Crystal; Functional; Remark; Result
amorphous Si53Ca47 oxynitride with 37% N; r2SCAN+rVV10; a learned potential made the glass; "vibrational specific heat (harmonic, T = 500 K) 0.892 J g⁻¹ K⁻¹; vibrational specific heat (harmonic, T = 600 K) 0.937 J g⁻¹ K⁻¹"
amorphous Al55Y40Zr5 oxide; r2SCAN+rVV10; a learned potential made the glass; "vibrational specific heat (harmonic, T = 500 K) 0.689 J g⁻¹ K⁻¹; vibrational specific heat (harmonic, T = 600 K) 0.717 J g⁻¹ K⁻¹"
amorphous silicon titanium germanium oxide (Ti/(Si+Ti+Ge) = 0.32, Ge/(Si+Ti+Ge) = 0.26); r2SCAN+rVV10; a learned potential made the glass; "vibrational specific heat (harmonic, T = 500 K) 0.794 J g⁻¹ K⁻¹; vibrational specific heat (harmonic, T = 600 K) 0.836 J g⁻¹ K⁻¹"
amorphous TiAlNbOx (Ti:Al:Nb = 51:31:18); r2SCAN+rVV10; a learned potential made the glass; "vibrational specific heat (harmonic, T = 100 K) 0.219 J g⁻¹ K⁻¹; vibrational specific heat (harmonic, T = 150 K) 0.362 J g⁻¹ K⁻¹; vibrational specific heat (harmonic, T = 200 K) 0.480 J g⁻¹ K⁻¹; vibrational specific heat (harmonic, T = 250 K) 0.571 J g⁻¹ K⁻¹; vibrational specific heat (harmonic, T = 300 K) 0.640 J g⁻¹ K⁻¹; vibrational specific heat (harmonic, T = 400 K) 0.732 J g⁻¹ K⁻¹"
amorphous Ge–Si–S (50 at.% Ge, 11 at.% Si and 39 at.% S); r2SCAN+rVV10; a learned potential made the glass; "vibrational specific heat (harmonic, T = 500 K) 0.460 J g⁻¹ K⁻¹; vibrational specific heat (harmonic, T = 600 K) 0.466 J g⁻¹ K⁻¹"
amorphous Co65Nb20Si15; DFT (r2SCAN); a learned potential made the glass; "vibrational specific heat (harmonic, T = 100 K) 0.215 J g⁻¹ K⁻¹; vibrational specific heat (harmonic, T = 150 K) 0.292 J g⁻¹ K⁻¹; vibrational specific heat (harmonic, T = 200 K) 0.334 J g⁻¹ K⁻¹; vibrational specific heat (harmonic, T = 250 K) 0.357 J g⁻¹ K⁻¹; vibrational specific heat (harmonic, T = 300 K) 0.371 J g⁻¹ K⁻¹; vibrational specific heat (harmonic, T = 400 K) 0.386 J g⁻¹ K⁻¹"
amorphous Ga–Sb–Te (15 at.% Ga, 13 at.% Sb and 72 at.% Te); r2SCAN+rVV10; a learned potential made the glass; "vibrational specific heat (harmonic, T = 100 K) 0.173 J g⁻¹ K⁻¹; vibrational specific heat (harmonic, T = 150 K) 0.192 J g⁻¹ K⁻¹; vibrational specific heat (harmonic, T = 200 K) 0.200 J g⁻¹ K⁻¹; vibrational specific heat (harmonic, T = 250 K) 0.204 J g⁻¹ K⁻¹; vibrational specific heat (harmonic, T = 300 K) 0.206 J g⁻¹ K⁻¹; vibrational specific heat (harmonic, T = 400 K) 0.208 J g⁻¹ K⁻¹"
amorphous Ge17Se68Te15; r2SCAN+rVV10; a learned potential made the glass; "vibrational specific heat (harmonic, T = 100 K) 0.209 J g⁻¹ K⁻¹; vibrational specific heat (harmonic, T = 150 K) 0.245 J g⁻¹ K⁻¹; vibrational specific heat (harmonic, T = 200 K) 0.263 J g⁻¹ K⁻¹; vibrational specific heat (harmonic, T = 250 K) 0.273 J g⁻¹ K⁻¹; vibrational specific heat (harmonic, T = 300 K) 0.279 J g⁻¹ K⁻¹; vibrational specific heat (harmonic, T = 400 K) 0.285 J g⁻¹ K⁻¹"
amorphous Zr73Si27 oxide; r2SCAN+rVV10; a learned potential made the glass; "vibrational specific heat (harmonic, T = 100 K) 0.189 J g⁻¹ K⁻¹; vibrational specific heat (harmonic, T = 150 K) 0.298 J g⁻¹ K⁻¹; vibrational specific heat (harmonic, T = 200 K) 0.385 J g⁻¹ K⁻¹; vibrational specific heat (harmonic, T = 250 K) 0.451 J g⁻¹ K⁻¹; vibrational specific heat (harmonic, T = 300 K) 0.502 J g⁻¹ K⁻¹; vibrational specific heat (harmonic, T = 400 K) 0.569 J g⁻¹ K⁻¹"
amorphous Mo72Ti16Y12; DFT (r2SCAN); "a learned potential made the glass; some cells are partly ordered"; "vibrational specific heat (harmonic, T = 100 K) 0.187 J g⁻¹ K⁻¹; vibrational specific heat (harmonic, T = 150 K) 0.232 J g⁻¹ K⁻¹; vibrational specific heat (harmonic, T = 200 K) 0.253 J g⁻¹ K⁻¹; vibrational specific heat (harmonic, T = 250 K) 0.264 J g⁻¹ K⁻¹; vibrational specific heat (harmonic, T = 300 K) 0.270 J g⁻¹ K⁻¹; vibrational specific heat (harmonic, T = 400 K) 0.277 J g⁻¹ K⁻¹"
amorphous aluminum boron oxide (B/(Al+B) = 0.49); r2SCAN+rVV10; a learned potential made the glass; "vibrational specific heat (harmonic, T = 500 K) 1.11 J g⁻¹ K⁻¹; vibrational specific heat (harmonic, T = 600 K) 1.19 J g⁻¹ K⁻¹"
amorphous silicon germanium oxide (Si0.87Ge0.13O2); r2SCAN+rVV10; "a learned potential made the glass; the cells have voids"; "vibrational specific heat (harmonic, T = 500 K) 0.895 J g⁻¹ K⁻¹; vibrational specific heat (harmonic, T = 600 K) 0.954 J g⁻¹ K⁻¹"